Q: What does GGA-PBEsol give for La replacing Y (next to 3 Ge and 3 Te) in Y<sub>8</sub>PtGe<sub>3</sub>Te<sub>4</sub> in R-3m, #166 (substitution level 1/16)?
A: The density of states within about 0.4 eV of the Fermi level is 0.426 states/eV per atom.

Task: estimate the v2-sregTM result for a neutral vacancy on the Y sublattice in Ba<sub>3</sub>MgY<sub>3</sub>Se<sub>8</sub> in R-3m, #166 (30 atoms per supercell).
Answer: density of states within about 0.4 eV of the Fermi level 0.312 states/eV per atom

Task: estimate the r2SCAN meta-GGA result for Si replacing Sn (site 1 of 3) in ordered Sn<sub>1.5</sub>Ge<sub>3.5</sub>C in Cm, #8 (substitution level 1/9).
Answer: density of states within about 0.4 eV of the Fermi level 0.130 states/eV per atom

Q: What does r2SCAN meta-GGA give for a neutral vacancy on the In sublattice (6-fold site) in Au<sub>3</sub>In<sub>4</sub> in C2/m, #12 (28 atoms per supercell)?
A: The density of states within about 0.4 eV of the Fermi level is 0.380 states/eV per atom.